Simulation summary

When the reaction RuCp2 → C10H9Ru* + H* (by C-H scission; RuCp2 = bis(cyclopentadienyl)ruthenium) at a full inhibitor layer of butanal (bound by butanal → C4H7O* + ½ H2; 3.8 per nm²), less one molecule per cell, on clean Ru(0001) surface (lateral cell area: 1.57 nm²) is calculated with r²SCAN+rVV10 (remark: the inhibitors move aside, over an unknown barrier), the Bader charge of the reacting Ru atom at the transition state is 0.07 e, the Bader charge of the reacting C atom at the transition state is -0.32 e and the Bader charge of the reacting H atom at the transition state is 0.00 e.